| Formula | Space group | Case | Method | Remark | Result |
|---|---|---|---|---|---|
| Si vacancy near the interface of nitridated SiO2 with the polar faces of 4H-SiC | - | 0.6 Å into the 4H-SiC from interface 1, the Si face, (0001), of 4H-SiC against nitrided SiO2, at a site bonded to 3 C + 1 N | r2SCAN | one site in one model; a metastable level in HSE06; the defect moves or rebonds away from this site; a broken-symmetry spin state; the same calculation in HSE06 missed its lab check | +1/-1 trap level above the valence band edge of 4H-SiC 1.40 eV; 0/-1 trap level above the valence band edge of 4H-SiC 1.34 eV |
| amorphous In-Ga-O with In:Ga = 1:2 | - | O atom (bonded to 2 In and 1 Ga; 3.13 Å from the defect) at an O vacancy holding two H (charge +2; as one H on metal and a hydroxyl; the missing O was bonded to 3 Ga; nearest metals Ga at 2.0 Å, Ga at 2.1 Å, Ga at 2.3 Å, Ga at 2.8 Å and Ga at 3.1 Å) | HSE06 on r2SCAN geometries | such values missed their lab check; a learned potential made the glass | oxygen-17 quadrupolar coupling C_Q 5.80 MHz |
| hydroxylated bixbyite In2O3(111), with 3.4 bridging OH per nm² | - | reaction OH* + N2H4 → NHNH2* + H2O (surface group's replacement), 1.78 nm² cell | RPBE//r2SCAN+rVV10 | not checked against measurements; the barrier may be largely the molecule's release from another site | ΔE‡ (from the adsorbed state) 0.73 eV; E_TS relative to separated reactants 0.21 eV; ΔE‡_rev (adsorbed products) 0.37 eV; overall activation energy, largest rise from any state to a later one, with desorption included 0.73 eV |
| bare W(110) | - | F atom (bonded to 3 W of the surface; one of 2 alike) of reacted SF4 (split into S (on W) and 4 × F (on W)), coverage 0.88 per nm² | PBEsol ΔSCF on r2SCAN+rVV10 geometries | not checked against measurements; other products may be lower | ΔE_B(F 1s) + Φ(adsorbate-free surface), relative to the average over 4 F bonded to S in gaseous SF4 -3.96 eV |
| anatase TiO2 with 1 Gd for Ti and 1 Ta for Ti in 16 formula units | - | lowest arrangement found, stress-free | HSE06 on r2SCAN+rVV10 geometries | the same calculation in r2SCAN+rVV10 missed its lab check; the rutile cell can't hold a distortion that may lower it; the frozen 4f shell biases this method; these methods wrongly put other TiO2 phases below rutile | total energy referenced to the rutile polymorph -85.7 meV per formula unit |
| C | Fd-3m, no. 227 | substitutional Hg dopant, charge +1, spin 3/2, about Td symmetry, nucleus: C with 3 C at 1.49 Å and 1 Hg at 1.94 Å, with the most spin, mean of 4 alike | DD-PBE0 on HSE06 geometries | - | isotropic HFCC for ¹³C 15.5 MHz; ¹³C anisotropic hyperfine parameter b (A∥ = a + 2b) 16.3 MHz; Voronoi spin population of the atom 0.407 electrons |
| m-HfO2(001)/a-SiO2 heterostructure | - | Hf atom (bonded to 5 O at 1.96 to 2.40 Å; 1.8 Å from the defect's centre; 1.3 Å into the monoclinic HfO2 from the interface) at an O vacancy (charge -2; 2.5 Å into the monoclinic HfO2 from the interface) in a stack | HSE06 | one small model of the interface | net charge on Hf from ground-state IAO population analysis 1.03 e |
| amorphous In-Ga oxide (In:Ga = 2:1) | - | Ga atom (bonded to 6 O; 3.42 Å from the defect) at an O vacancy (charge 0; the missing O was bonded to 2 In and 2 Ga; nearest metals Ga at 1.6 Å, Ga at 1.7 Å, In at 2.6 Å, In at 2.8 Å and Ga at 3.4 Å) | HSE06 on r2SCAN geometries | such values missed their lab check; a learned potential made the glass; includes a lasting rearrangement of the glass | NQCC C_Q for Ga-71 7.1 MHz |
| bilayer of GaSe-type GaInS2 (S-Ga-In-S from the bottom) on HfSe2 in AbC AccA stacking | - | sites labeled bottom to top, uppercase for anions and lowercase for cations, strained to the same lattice parameter | rev-vdW-DF2 | not checked against measurements | potential step ΔV (upper minus lower vacuum) -324.3 mV; interlayer shear mode (SM) frequency for rigid layers 14.3 1/cm; ω_LBM (rigid layers) 28.2 1/cm |
| O vacancy complexed with OH near the Si4O5N2-Si(001) interface | - | 0.3 Å from interface 1 on the amorphous Si4O5N2 side | r2SCAN | one site in one model; a lower structure may be missing; its depth differs with its charge; not checked against measurements | passivation energy relative to molecular H2 and O2, E_F at Si mid-gap, negative when exothermic -3.13 eV; energy change on passivation by H2O, giving off 1/2 H2, with the Fermi level at the centre of the silicon band gap (negative if energy is released) -0.65 eV |
| alpha-Al2O3 | R-3c | Ge on Al's site next to Mg on Al's site, charge -1, spin 1/2, about C3 symmetry, nucleus: Al with 6 O at 1.85 to 2.00 Å, 3.53 Å from the atom with the most spin, mean of 3 alike | HSE06 | this charge is never the stable one; the isotropic part lacks core polarization | smallest-magnitude principal component of A(²⁷Al) 2.25 MHz; intermediate-magnitude principal value of the ²⁷Al hyperfine tensor 2.70 MHz; largest-magnitude principal value of the ²⁷Al hyperfine tensor 4.57 MHz |
| reaction Ru(Me-amd)2(CO)2(g) + 17/2 O2(g) → Ru(s) + 6 CO2(g) + 4 HCN(g) + 7 H2O(g) | - | Me-amd: N,N'-dimethylacetamidinate | optB88-vdW//rev-vdW-DF2 | this method missed its lab check, putting depositions too far uphill | ΔE_el for the reaction -29.60 eV; Gibbs free energy of reaction at 200 °C and 1 bar partial pressure of each gas -34.87 eV; Gibbs free energy of reaction at 300 °C and 1 bar partial pressure of each gas -35.91 eV; Gibbs free energy of reaction at 400 °C and 1 bar partial pressure of each gas -36.95 eV |
| alpha-quartz SiO2 | - | complex of a C atom occupying a Si lattice site and a Zr atom occupying a Si lattice site, charge -1, spin 1/2, about C1 symmetry, nucleus: O with 1 C at 1.38 Å and 1 Si at 1.63 Å, 1.38 Å from the atom with the most spin | HSE06 | a lower, rearranged state exists | ¹⁷O principal hyperfine coupling constant (smallest in magnitude) 0.85 MHz; ¹⁷O HFC principal value A_ii (second largest in magnitude) 1.52 MHz; oxygen-17 hyperfine interaction tensor eigenvalue farthest from zero -51.3 MHz; core spin-polarisation contribution to A_iso(¹⁷O) 12.8 MHz |
| cubic Y2O3 | - | Zn atom occupying an Y lattice site, charge 0, spin 1/2, on the Y site with 6 O at a mean 2.28 Å, about C1 symmetry, nucleus: O with 1 Zn at 2.21 Å and 3 Y at 2.26 to 2.35 Å, 3.08 Å from the atom with the most spin, mean of 2 alike | r2SCAN on HSE06 geometries | a lower, rearranged state exists; in a test radical the isotropic part was over 25% off the all-electron value | isotropic part of the ¹⁷O hyperfine tensor -5.03 MHz; anisotropic part b of the ¹⁷O hyperfine interaction (A∥ = a_iso + 2b) -6.60 MHz |
| Si3N4/GaN system (polar GaN orientations) | - | N atom (bonded to 4 Ga at 1.92 to 1.97 Å; 3.2 Å from the defect's centre; 6.0 Å into the GaN from the interface at the N face (000-1) of GaN) at an N vacancy (charge +1; 6.0 Å into the GaN from the interface at the N face (000-1) of GaN) in a stack | HSE06 ΔSCF | atoms' shifts narrowly missed their lab check; one small model of the interface | N 1s chemical shift relative to the same atom in the absence of the defect 0.44 eV |
| Ag at the Σ5 (310)[001] symmetric tilt grain boundary in fcc Ir | - | 1.07 solute atoms per nm² | r2SCAN | this method missed its lab check | segregation energy at the most favorable segregation site, referenced to the lowest-energy bulk Ir site (negative means segregation is favorable) -1.04 eV |
| low-density a-InGaZnO4 (ρ = 4.75 g/cm³) | - | O atom (neighbours Ga at 1.81 Å (which has 4 O), Zn at 1.84 Å (3 O), Zn at 1.91 Å (4 O)), undefected host, quenched structure no. 7, broadening width 1 eV, energies corrected to reproduce the experimental peak in ZnO | r2SCAN with half a core hole | such values missed their lab check; a learned potential made the glass | O K-edge absorption onset at a cross section of 0.25 Mb 532.73 eV; O K-edge XAS intensity-weighted average energy (IWAE, 528–548 eV) 539.11 eV; energy position of peak 1 of 2 in the O K-edge X-ray absorption near-edge structure 537.1 eV; energy position of oxygen K-edge XANES peak 2 of 2 542.7 eV |
| GaP | - | H at an interstitial site, net spin moment: 1 μB for charge 0, 0 μB for charge -1, metastable defect configuration for charge 0 | DD-r2SCAN | one charge is never the lowest (negative U); such values missed their lab check | vertical emission energy for radiative electron capture at charge state 0 1.12 eV; vertical photoionisation energy for electron release from charge state -1 2.11 eV; E_em^vert (h⁺ capture, initial q = -1) 0.25 eV; vertical photoionization energy for hole emission from charge state 0 1.23 eV |
| adsorbate-free monoclinic HfO2(-111) | - | one impact of a neutral 25 eV Kr atom, normal incidence, aimed 0.1 Å from the highest Hf atom, on a line passing 1.69 Å from O at the top and 0.10 Å from Hf 0.9 Å below the top, slab at 0 K, at the moment of greatest force on the projectile | r2SCAN molecular dynamics | one trajectory, not a mean | force acting on the projectile 60.1 eV/Å; distance r from the incident particle to the nearest Hf atom 1.71 Å; depth of the incident particle beneath the highest host atom (negative when above) -0.73 Å |
| zircon-type ZrSiO4 | - | complex of a P atom occupying a Si lattice site and a P atom occupying a Si lattice site, charge 0, atom: P with 4 O at 1.53 to 1.55 Å, part of the defect | HSE06 ΔSCF on r2SCAN geometries | such values missed their lab check, which had only other elements | ΔE_B(P 2p) relative to P_Si (q = +1) -0.28 eV |
| α-quartz GeO2 | P3121 | Mg on Ge's site, in its lowest form at each charge | HSE06 | not checked against measurements | relaxation volume at charge -2, Fermi level at the top of the valence band 10.0 Å3; relaxation volume ΔV_rel of the -2 charge state, Fermi energy at the conduction band edge -7.9 Å3; change in formation energy per unit tensile biaxial strain in the (001) plane for charge state -2 with the Fermi level at the valence band maximum -52 meV/%; strain sensitivity of the defect formation energy under [100] uniaxial tensile stress, signed minimum over orientations (q = -2, Fermi level at VBM) -29 meV/%; maximum strain derivative of the defect formation energy over orientations, uniaxial tension along [100], charge state -2, Fermi level at the VBM 0 meV/% |
| amorphous In-Ga-Zn oxide (In:Ga:Zn = 1:2:1) | - | In atom (bonded to 6 O; 2.70 Å from the defect) at interstitial H (charge -1; as a hydroxyl; nearest metals Zn at 2.3 Å, Ga at 2.6 Å, In at 2.7 Å, In at 2.7 Å and In at 2.8 Å) | r2SCAN | such values missed their lab check, which had only other elements; a learned potential made the glass; metals trap two of the electrons, and in HSE06 such forms are almost never as stable as charge +1; includes a lasting rearrangement of the glass | ¹¹⁵In quadrupolar coupling constant C_Q 220 MHz; asymmetry parameter η of the electric field gradient tensor 0.39 |
| F at the Σ3 (110) twist grain boundary in bcc Mo | - | substituting for Mo 0.6 Å from the boundary plane, one solute atom per 0.84 nm² | r2SCAN | this method missed its lab check | segregation energy ΔE_seg from a bulk Mo substitutional site (negative if bound) -0.73 eV |
| MgO | - | migration of the Li_Mg–v_Mg pair, path: the lowest for long-range travel, charge -3 | r2SCAN | the pair may not be bound; a rival form or path lies close; not checked against measurements | migration barrier at a hydrostatic volumetric strain of -1.5% 1.538 eV; migration barrier at a hydrostatic volumetric strain of +1.5% 1.362 eV; migration energy at -2% biaxial strain in the (001) plane for the most favorable orientation 1.602 eV; migration energy at +2% biaxial strain in the (001) plane for the most favorable orientation 1.313 eV; minimum hopping barrier among orientations at ε = -1% under uniaxial stress σ ∥ [110] 1.432 eV; minimum hopping barrier among orientations at ε = +1% under uniaxial stress σ ∥ [110] 1.348 eV |